First-principles data

HSE run on an N vacancy near the interface of Si3N4 on GaN(1-100), 4.4 Å into the GaN from interface 2, at a site bonded to 4 Ga (remark: one site in one model) finished: net spin polarization N↑ − N↓ in charge state +1 = 0.00 μ_B, closest Ga–Ga distance across the vacancy at charge +1 = 3.15 Å